Calculated properties

BaSeP2O8 [C2/m]
functional: HSE06
theoretical bandgap: 4.4 eV

hexagonal La-Ir-Sn compound La6IrSn2(10-10) surface [P-62m], 14.7 Å film
functional: vdW-DF-cx
theoretical bandgap: 0.0 eV

cubic Hf-Ti-Mo-Co compound HfTiMoCo(110) surface [F-43m], 8.8 Å film
functional: rev-vdW-DF2
theoretical bandgap: 0.0 eV

Ba-Sr-Ca compound Ba7Sr4Ca, thin (10-10)-oriented layer, about 12 Å thick (on the ordered crystal's own axes), with Rb for the outermost Ba
functional: HSEsol
theoretical bandgap: 0.0 eV

trigonal Sc6Sn2O (scandium tin oxide) [P-3m1], (0001) surface, 20.4 Å film
functional: HISS
theoretical bandgap: 0.0 eV

orthorhombic La-Pd compound La3Pd(110) surface [Cmcm], 11.0 Å film
functional: HSE06
theoretical bandgap: 0.0 eV

orthorhombic Fe-Co-Al compound FeCo5Al6(010) surface [Cmmm], 18.0 Å film
functional: r²SCAN-L
theoretical bandgap: 0.0 eV

monoclinic Ti2NiP (titanium nickel phosphide) [P21/m], (001) surface, 12.9 Å film
functional: r²SCAN
theoretical bandgap: 0.0 eV

AlP3 (aluminum phosphide), thin (10-11)-oriented layer, about 10 Å thick, with Ga for the outermost Al
functional: HISS
theoretical bandgap: 0.7 eV

MgCd7Si4 [P-43m]
functional: r²SCAN
theoretical bandgap: 0.0 eV

trigonal Mg-Y-Ni-Ga compound MgYNi2Ga2(10-10) surface [P-3m1], 7.2 Å film
functional: PBEsol
theoretical bandgap: 0.0 eV

LaPTe, thin (010)-oriented layer, about 8 Å thick (on the ordered crystal's own axes)
functional: HSE06
theoretical bandgap: 0.4 eV

tetragonal Co-Pd compound CoPd3(100) surface [I4/mmm], 5.7 Å film
functional: HSE06
theoretical bandgap: 0.0 eV

orthorhombic Ir-Co compound Ir3Co(100) surface [Imm2], 5.4 Å film
functional: PBEsol+DMFT
theoretical bandgap: 0.0 eV

Nb-Pt compound NbPt, thin (100)-oriented layer, about 9 Å thick, with Ta for the outermost Nb
functional: HSE06
theoretical bandgap: 0.0 eV

hexagonal Sc6ZnTe2 (scandium zinc telluride) [P-62m], (10-10) surface, 20.0 Å film
functional: HSE06
theoretical bandgap: 0.0 eV

tetragonal U2SbN2(101) surface [I4/mmm], 7.3 Å film
functional: HISS
remark: doubtful
theoretical bandgap: 0.5 eV

Nb5W2 [I4/mmm]
functional: HSE06
theoretical bandgap: 0.0 eV

Rb2ReBr6 [Fm-3m]
functional: LDA
remark: not the ground state
theoretical bandgap: 0.3 eV

orthorhombic Ni-Ag-In compound NiAgIn2 [Imm2]
functional: mBEEF
theoretical bandgap: 0.0 eV

cubic Nb-Mo compound NbMo3(110) surface [Fm-3m], 8.9 Å film
functional: PBEsol
theoretical bandgap: 0.0 eV

tetragonal Ga2SiS(110) surface [I-42d], 7.8 Å film
functional: r²SCAN+D3(BJ)-ATM
theoretical bandgap: 1.3 eV

orthorhombic potassium iodate (KIO3) [Pmn21]
functional: GW (G0W0 from HSE06)
theoretical bandgap: 4.5 eV
expt.: KIO3 (P1): optical gap 4.02 eV (single crystal, 298 K, optical absorption edge)

AgP2VS6 [P2/c]
functional: HSE06+D3(BJ)
remark: not the ground state; doubtful
theoretical bandgap: 1.4 eV

Y6Rh4Zn3Au3 [Amm2]
functional: PBEsol
theoretical bandgap: 0.0 eV

trigonal Pt-Cu compound PtCu2(10-10) surface [P-3m1], 9.2 Å film
functional: HSE12s
theoretical bandgap: 0.0 eV

orthorhombic Al2GaCuIr2Ti3(010) surface [Amm2], 18.6 Å film
functional: HSE06
theoretical bandgap: 0.0 eV

orthorhombic MnGaB (manganese gallium boride) [Cmmm], (110) surface, 11.1 Å film
functional: r²SCAN
theoretical bandgap: 0.0 eV

tetragonal V-Co compound V7Co(100) surface [I4/mmm], 6.2 Å film
functional: HSE12s
theoretical bandgap: 0.0 eV

cubic Ir-Sn compound IrSn2(311) surface [Fm-3m], 5.7 Å film
functional: WC
theoretical bandgap: 0.0 eV
expt.: bulk IrSn2 (Fm-3m): band gap 0 eV (a metal, no gap)

orthorhombic La-Ir-In compound LaIrIn2(001) surface [Cmcm], 16.3 Å film
functional: HSE06
theoretical bandgap: 0.0 eV

Ti2GaC [R3m], (11-20) surface, 6.1 Å film
functional: r²SCAN+SOC
theoretical bandgap: 0.0 eV